| compound | system | functional | shortest W–Cl bond length (central atom to ligand) [Å] | longest W(center)–Cl(ligand) distance [Å] | W–N separation [Å] | smallest Cl–W–Cl bond angle [degrees] | θ_max(Cl–W–Cl) [degrees] | smallest Cl–W–N valence angle [degrees] |
|---|---|---|---|---|---|---|---|---|
| gaseous WCl5(NHtBu)⁻ | doublet, anion of: (tert-butylamido)pentachlorotungsten | ωB97X-D3(BJ) | 2.342 | 2.409 | 1.929 | 87 | 179 | 85 |